Task: estimate the r2SCAN+rVV10 result for GdWO4Br in P-1 (remark: the magnetic order is undecided).
Answer: net moment 0.00 μB/atom

Q: What does r2SCAN+U give for high-temperature V₃O₅ in #15?
A: The states at Fermi level is 0.12 per eV per atom.

Task: estimate the r2SCAN+rVV10 result for HgPtF6 in R-3.
Answer: volume 13.6 Å³/atom

Task: estimate the DFT (PBE) result for monoclinic HfBr₄ in #13 (no spin).
Answer: density 3.96 g/cm³ and cohesive energy 3.80 eV/atom
In the lab, HfBr4 (Pa-3) shows a cohesive energy of 3.92 eV per atom (heats of formation). In the lab, HfBr4 (cubic, Pa-3) shows a density of 4.9 g/cm³.

Q: What does r2SCAN meta-GGA give for monoclinic Cr₂BaTe₄ in #12?
A: The volume is 33.1 Å³/atom.

Task: estimate the r2SCAN+rVV10 result for FeVO3 in R-3.
Answer: mean voltage with Li down to 0.05 V 1.18 V, capacity for Li down to 0.05 V 1039 mAh/g and change of volume with Li down to 0.05 V 94 %

Task: estimate the DFT (PBE) result for orthorhombic AlTlMn₂Zr₂ in #63.
Answer: density 8.03 g/cm³, energy above competing phases 158 meV/atom, cohesive energy 4.37 eV/atom and states at Fermi level 0.66 per eV per atom

Task: estimate the r2SCAN+U result for rhombohedral Fe₃MnLi₃O₈ in #166.
Answer: density 4.26 g/cm³ and energy above competing phases 47 meV/atom

Task: estimate the r2SCANh result for tetragonal BeLi₂Cl₄ in #111.
Answer: net moment 0.00 μB/atom

Task: estimate the G0W0 from r2SCAN result for orthorhombic BeNaN in #62.
Answer: calculated excess of the least direct gap over the band gap by G0W0, before the exciton 0.15 eV

Task: estimate the HSEsol result for Mg2ZnP2 in P3m1.
Answer: energy of formation -0.61 eV/atom

Q: What does r2SCAN meta-GGA give for monoclinic Na₂CN₂ in #12?
A: The electronic permittivity by r2SCAN is 2.64.

Task: estimate the r2SCAN+U result for GeVO3 in R-3.
Answer: density 5.63 g/cm³ and energy above competing phases 76 meV/atom

Q: What does r2SCAN+U give for monoclinic Sc₂Mn₄Ca₃O₁₁ in #12?
A: The volume is 11.5 Å³/atom.

Task: estimate the r2SCAN+U+rVV10 result for monoclinic FeI₂ in #12.
Answer: volume 32.3 Å³/atom

Task: estimate the HSE06 hybrid DFT result for orthorhombic AuAgK₂S₂ in #51.
Answer: calculated least direct gap 3.06 eV